Computed values

rev-vdW-DF2 predicts that an ordered monolayer of the thiol C6H5F9S (R-SH → RS* + H*, R = 1H,1H,2H,2H-perfluorohexyl, H* on a surface anion) on uncovered (110) surface of TiO2 with the rutile structure (3.49 molecules per nm², 2 per cell) (remark: this kind of calculation missed its lab check; sensitive to the slab's thickness; such changes were mostly too negative; protons moved, so the layer isn't quite the equation's product) has a work function shift relative to the uncoated surface, from the vacuum potential step in the absence of band bending of 0.14 eV. optB88-vdW on rev-vdW-DF2 geometries gives an ordered monolayer of C6H6O (R-OH → RO* + H*, R = phenyl, H* on a surface anion) on bare tetragonal SrTiO3(001), TiO2-ended (3.3 molecules per nm², 1 per cell) (remark: this kind of calculation missed its lab check; such changes were mostly too negative) a work function shift relative to the uncoated surface, from the vacuum potential step in the absence of band bending of -0.31 eV. rev-vdW-DF2 gives an ordered monolayer of the phosphonic acid C6H7O3P (R-PO(OH)2 → RPO3* + H2, R = phenyl) on clean Ir(111) (5.24 molecules per nm², 2 per cell) (remark: this kind of calculation missed its lab check; such changes were mostly too negative) a work function shift ΔΦ on coating of -2.20 eV. BEEF-vdW on rev-vdW-DF2 geometries predicts that an ordered monolayer of the alkyne C20H38 (R-C≡CH → RCC* + ½ H2, R = octadecyl) on clean Ag(111) (5.56 molecules per nm², 2 per cell) (remark: this kind of calculation missed its lab check; such changes were mostly too negative) has a work function shift ΔΦ on coating of -1.45 eV. BEEF-vdW on rev-vdW-DF2 geometries gives an ordered monolayer of the thiol C6HF5S (R-SH → RS* + H*, R = pentafluorophenyl, H* on a surface anion) on adsorbate-free monoclinic WO3(001) surface (1.84 molecules per nm², 1 per cell) (remark: this kind of calculation missed its lab check; such changes were mostly too negative; protons moved, so the layer isn't quite the equation's product) a work function shift relative to the uncoated surface, from the vacuum potential step in the absence of band bending of -0.40 eV. rev-vdW-DF2 predicts that an ordered monolayer of the alkyne C12H5F17 (R-C≡CH → RCC* + ½ H2, R = 1H,1H,2H,2H-perfluorodecyl) on clean Au(111) (3.43 molecules per nm², 1 per cell) (remark: this kind of calculation missed its lab check; such changes were mostly too negative; without the herringbone reconstruction) has a work function shift ΔΦ on coating of -0.39 eV. BEEF-vdW on rev-vdW-DF2 geometries predicts that an ordered monolayer of the phosphonic acid C18H39O3P (R-PO(OH)2 → RPO3H* + ½ H2, R = octadecyl) on pristine RuAl(110) (3.19 molecules per nm², 2 per cell) (remark: this kind of calculation missed its lab check; r2SCAN+rVV10's magnetism here may be an artefact; such changes were mostly too negative) has a work function shift ΔΦ on coating of -1.46 eV. BEEF-vdW on rev-vdW-DF2 geometries predicts that an ordered monolayer of the alkyne C12H5F17 (R-C≡CH → RCC* + ½ H2, R = 1H,1H,2H,2H-perfluorodecyl) on bare Cu(100) (2.63 molecules per nm², 1 per cell) (remark: this kind of calculation missed its lab check; such changes were mostly too negative) has a work function shift ΔΦ on coating of 0.26 eV. r²SCAN+rVV10 on rev-vdW-DF2 geometries gives an ordered monolayer of the carboxylic acid C12H24O3 (R-COOH → RCOO* + ½ H2, R = 11-hydroxyundecyl) on clean Ni(111) (4.81 molecules per nm², 1 per cell) (remark: this kind of calculation missed its lab check; such changes were mostly too negative) a work function shift ΔΦ on coating of -2.11 eV. r²SCAN+rVV10 on rev-vdW-DF2 geometries gives an ordered monolayer of the phosphonic acid C12H24F3O3P (R-PO(OH)2 → RPO3H* + H*, R = 12,12,12-trifluorododecyl, H* on a surface anion) on uncovered (110) surface of SnO2 with the rutile structure (4.66 molecules per nm², 2 per cell) (remark: this kind of calculation missed its lab check; sensitive to the slab's thickness; such changes were mostly too negative; not every molecule is bonded to the surface) a work function shift relative to the uncoated surface, from the vacuum potential step in the absence of band bending of -0.27 eV. optB88-vdW on rev-vdW-DF2 geometries predicts that an ordered monolayer of the sulfonic acid C8H18O3S (R-SO3H → RSO3* + ½ H2, R = octyl) on clean Al(111) (3.63 molecules per nm², 1 per cell) (remark: this kind of calculation missed its lab check; such changes were mostly too negative; noisy by about 0.05 eV; a thicker slab binds a little more weakly) has a work function shift ΔΦ on coating of -0.80 eV. BEEF-vdW on rev-vdW-DF2 geometries gives an ordered monolayer of the thiol C8H18S (R-SH → RS* + ½ H2, R = octyl) on clean Nb(110) (4.34 molecules per nm², 1 per cell) (remark: this kind of calculation missed its lab check; such changes were mostly too negative) a work function shift ΔΦ on coating of -2.02 eV.